Simulation summary

Calculations on the reaction Si-H + NH3 → Si-NH2 + H2 of one molecule with one Si-H bond in amorphous SiCN:H with a hydrogen content of 39 at.% (simulation cell Si₃₆N₂₂C₂₈H₅₄) (r(Si–H) = 1.5 Å, one bond selected for low ETS, attacked Si CN = 2 (H) + 1 (N) + 1 (C), leaving H CN = 1 (Si)) with r²SCAN+rVV10 (remark: not checked against measurements; the glass is a bond-switching model) yield an energy of the molecule beside the bond before it reacts (relative to the free gas and the empty glass) of -0.40 eV. Calculations on a freestanding (001)-oriented monoclinic HfO₂ (P21/c) thin film with a thickness of 6 cation layers (no adsorbates) with r²SCAN+rVV10 (remark: not checked against measurements) yield an effective coordination number in cation layer 1 (counted from the surface, mean of both faces) of 4.9, an effective coordination number in cation layer 2 (counted from the surface, mean of both faces) of 6.3 and an effective coordination number in cation layer 3 (counted from the surface, mean of both faces) of 6.6. With PBEsol, we obtain for orthorhombic Zr₂Al₃ [Fdd2] (structure optimized with r2SCAN, axes chosen so that b > a > c) a ballistic conductance per area (across the (111) plane) of 0.428 ×10¹⁵ S/m². Calculations on Ni on Si's site in diamond cubic Si [Fd-3m] (in its lowest form at each charge) with HSE06 (remark: the spin is unsure) yield a relaxation volume (charge -1, Fermi level at the valence band top) of -7.4 Å³, a relaxation volume (charge -1, Fermi level at the conduction band bottom) of -4.5 Å³, a slope of the formation energy with tensile biaxial strain in the (001) plane (charge -1, Fermi level at the valence band top, minimum over orientations) of -66 meV/%, a slope of the formation energy with tensile biaxial strain in the (001) plane (charge -1, Fermi level at the valence band top, maximum over orientations) of 118 meV/%, a slope of the formation energy with tensile strain under uniaxial stress along [110] (charge -1, Fermi level at the valence band top, minimum over orientations) of -72 meV/% and a slope of the formation energy with tensile strain under uniaxial stress along [110] (charge -1, Fermi level at the valence band top, maximum over orientations) of 55 meV/%. Calculations on W_Ti in hcp titanium with PBEsol (remark: this method missed its lab check) yield a change in formation energy at a hydrostatic volume change of -1.5% of -19 meV, a change in formation energy at a hydrostatic volume change of +1.5% of 21 meV, a change in formation energy at -2% biaxial strain in the (001) plane of -76 meV, a change in formation energy at +2% biaxial strain in the (001) plane of -2 meV, a change in formation energy at -1% strain under uniaxial stress along [100] in the most favourable orientation of -53 meV and a change in formation energy at +1% strain under uniaxial stress along [100] in the most favourable orientation of -58 meV. Calculations on an O atom (bonded to 3 In and 1 Ga; 3.48 Å from the defect) at interstitial H (charge -1; as a hydroxyl; nearest metals Zn at 2.2 Å, In at 2.5 Å, In at 2.7 Å, Ga at 3.3 Å and Ga at 3.3 Å) in amorphous oxide with a metal composition of In:Ga:Zn = 3:1:2 with r2SCAN (remark: such values missed their lab check; a learned potential made the glass; the structure isn't a minimum in HSE06; it may ionize in a larger cell; metals trap two of the electrons, and in HSE06 such forms are almost never as stable as charge +1; includes a lasting rearrangement of the glass) yield a quadrupole coupling C_Q of ¹⁷O of -3.33 MHz and a field-gradient asymmetry η of 0.22. With r²SCAN+rVV10, we obtain for one O2 molecule on free-standing pristine graphene (dissociated and chemisorbed) (remark: bonds of the sheet break open; one such state, which may not be the lowest) a distance of its centre of mass from the sheet's mid-plane of 0.00 Å, a Bader charge of the molecule's atoms together of -2.24 e, a shortest distance from the molecule's O to the sheet's C of 1.23 Å, a O-O distance between the molecule's formerly bonded atoms of 3.601 Å, a largest displacement of an atom of the sheet of 0.92 Å and a net spin moment of 0.00 μB. Calculations on monoclinic ZrO₂ of space group P21/c doped with Al (12.5% of cation sites) and Ge (6.25% of cation sites), compensated by vacancies on 3.12% of O sites (fully relaxed, single Zr₂₆Al₄Ge₂O₆₂ SQS) with LDA yield a mean static permittivity (at fixed strain) of 19.2, a lowest principal static permittivity (at fixed strain) of 16.6, a middle principal static permittivity (at fixed strain) of 20.0 and a highest principal static permittivity (at fixed strain) of 20.9. With r2SCAN, we obtain for planar-constrained hexagonal h-Al₀.₇₅Sc₀.₂₅N with 16.7% of the cations replaced by Y (on a wurtzite-phase (0001) template at +2% epitaxial strain, single quasirandom Al₂₈Sc₁₂Y₈N₄₈ supercell) (remark: not checked against measurements) an energy relative to the wurtzite film of 149.5 meV per formula unit. With HSE06 ΔSCF on r²SCAN+rVV10 geometries, we obtain for a C atom (in CH2O; bonded to 2 H and O, and to N of the surface) of reacted HCHO (turned into CH4NO (with NH2 from the slab, on Si)) on β-Si₃N₄ (0001) facet functionalized with NH₂ at 6.0/nm² and NH at 6.0/nm² (adsorbed at a surface density of 0.67 × 10¹⁴ per cm²) (remark: not checked against measurements; other products may be lower) a core-level C 1s binding-energy shift (relative to C bonded to 2 H and O in gaseous HCHO) of -3.23 eV. Calculations on an O atom (neighbours Ga at 1.90 Å (which has 3 O), Zn at 1.97 Å (5 O), Ga at 2.02 Å (4 O), In at 2.19 Å (6 O); 3.03 Å from the defect) at an O vacancy (charge +1; the missing O was bonded to 2 In and 1 Ga; nearest metals Ga at 1.8 Å, In at 2.0 Å, In at 2.5 Å, Ga at 3.5 Å and In at 3.5 Å) in amorphous InGaZnO4 (cooled at 270 K/ps) with HSE06 on r²SCAN geometries (remark: a learned potential made the glass; this form is never the stable one in HSE06) yield a net s spin on the atom (in its PAW sphere) of 0.006 electrons and a net p spin on the atom (in its PAW sphere) of 0.041 electrons. With LAK on r²SCAN geometries, we obtain for a Zn atom (bonded to 4 O; 3.61 Å from the defect) at interstitial H (charge +1; as a hydroxyl; nearest metals Ga at 2.3 Å, Ga at 2.5 Å, Zn at 2.7 Å, Ga at 3.3 Å and In at 3.3 Å) in amorphous oxide with a metal composition of In:Ga:Zn = 2:1:2 (remark: such values missed their lab check; a learned potential made the glass; includes a lasting rearrangement of the glass) a quadrupole coupling C_Q of ⁶⁷Zn of 17.9 MHz.